First-principles data

formula, system, method, remark, result
N on Si's site near the interface of nitrided SiO2 on 4H-SiC(11-20), 2.3 Å into the 4H-SiC from interface 1, r2SCAN, one site in one model; includes a wider rearrangement of the stack; the same calculation in HSE06 missed its lab check, thermodynamic transition level ε(+1/0) relative to the 4H-SiC valence band maximum 1.37 eV
near-interface oxygen interstitial in Al2O3/4H-SiC(0001), "0.4 Å into the amorphous Al2O3 from interface 2, the C face, (000-1), of 4H-SiC against Al2O3, bonded to 1 C + 2 Si at charge +2, bonded to 1 Al + 1 C at charge -2", r2SCAN, one site in one model; one charge is only metastable; its depth differs with its charge; the same calculation in HSE06 missed its lab check, thermodynamic transition level ε(+2/0) relative to the 4H-SiC valence band maximum -0.21 eV